Computed values

HSE predicts that a pair made of substitutional Te on the As site and an Al vacancy in aluminium arsenide (remark: another spin is within 0.1 eV) has a M_tot (q = +1) of 1 μ_B and a M_tot (q = 0) of 2 μ_B. r²SCAN predicts that a (1 1 1)-oriented B2 ZrIr surface (top layer half a plane of Ir, then Zr) has an outward relaxation of surface Ir atoms relative to the slab center of -0.39 Å. PBE0 gives a pair made of substitutional Zr on the In site and a H interstitial in c-diindium trioxide a binding energy E_b for Zr(In)^+ + H(i)^+ ⇌ (Zr(In)–H(i))^2+ (positive if bound) of -0.32 eV. HSE gives an O-on-F antisite in Li2B6O9F2 (#9) (Wyckoff position 4a (0.27, 0.36, 0.15)) (remark: further charges may be stable) an ε(-/0) − E_v of 2.28 eV and an E_c − ε(-/0) of 5.83 eV. r2SCAN with HSE06 band edges gives substitutional Mg on the Y site in Ba2Y(CO3)2F3 (#60) (under the most favorable growth conditions for the defect) (remark: further charges may be stable) an E_form at the VBM (q = 0) of 1.44 eV and an E_form at the VBM (q = -1) of 3.55 eV. HSE predicts that a pair made of substitutional N on the O site and a Li interstitial in monoclinic hafnium(IV) oxide has a binding energy E_b for E_F at midgap (positive if bound) of 0.38 eV and a binding energy E_b for neutral defects (positive if bound) of 4.22 eV. r²SCAN predicts that a random solid solution of (Ir0.238Rh0.762)2P (#225) has an enthalpy of mixing of -2.5 meV/atom, an interaction parameter Ω of -0.021 eV per shared site, a theoretical density of 11.05 g cm⁻³ and a relative volume deviation from Vegard's law of 0.0 %. r2SCAN+rVV10 gives a (0 0 1)-oriented barium trisulfide surface (#113) (top layer 2 S, then S) a surface energy γ of 0.56 J/m². r²SCAN gives a (1 1 1) slab of Fe-Rh-Pt compound Fe2RhPt (#123) (top layer Fe2RhPt, then Fe2RhPt) an outward relaxation of surface Rh atoms relative to the slab center of -0.08 Å, an outward relaxation of surface Pt atoms relative to the slab center of -0.04 Å and an outward relaxation of surface Fe atoms relative to the slab center of 0.01 Å. r²SCAN predicts that the (10-11) surface of YMn6Ge6 (P6/mmm) (ending in 2 Ge over 3 Mn) has a μ_loc (topmost Mn atoms) of 3.66 μ_B. r²SCAN gives a neutral N vacancy in Ca3NbN3 (calcium niobium nitride) (#63) (Wyckoff site 8g, x = 0.2, y = 0.62, z = 0.25, nitrogen-rich environment) a ΔE_f without atomic relaxation of 4.14 eV and a change in total magnetic moment of 1 μ_B. r2SCAN with HSE06 band edges predicts that substitutional La on the Sr site in strontium orthogermanate (#70) (under the most favorable growth conditions for the defect) has an E_form at the VBM (q = +1) of -3.10 eV and an E_form at the VBM (q = -1) of 6.28 eV. r²SCAN predicts that Ba2Cu2FeF12 (barium copper iron fluoride) (#2) has a first-neighbor distance r(Cu–F) of 1.86 Å, a first-neighbor distance r(Fe–F) of 1.89 Å and a first-neighbor distance r(Ba–F) of 2.70 Å. r2SCAN+rVV10 with HSE06 band edges predicts that substitutional F on the S site in boron thiophosphate (#23) has a 300 K emission peak width (FWHM) for capture of a VBM hole by the -1 charge state of 0.43 eV. r2SCAN with HSE06 band edges predicts that substitutional C on the O site in KTP-type potassium germanyl phosphate (Wyckoff position 4a (0.11, 0.81, 0.53)) has an unpaired-spin count for q = +2 of 0.00, an unpaired-spin count for q = +1 of 1, an unpaired-spin count for q = 0 of 0.00, an unpaired-spin count for q = -1 of 1 and an unpaired-spin count for q = -2 of 0.00. r2SCAN with HSE06 band edges predicts that substitutional Si on the B site in Pr2MoB2O9 (#2) (lattice site 2i, frac. coords [0.24, 0.75, 0.84]) has an E_ZPL (hole capture, initial charge 0) of 3.41 eV, a Franck–Condon shift for hole capture at charge 0 of 1.24 eV, a mean phonon energy ħω for hole capture at q = 0 of 73 meV, a Huang–Rhys factor S (lower bound, hole capture, q = 0) of 17.1, a classical hole capture barrier (q = 0) of 0.94 eV and a luminescence band maximum for radiative capture of a hole by the defect with charge 0 of 2.16 eV.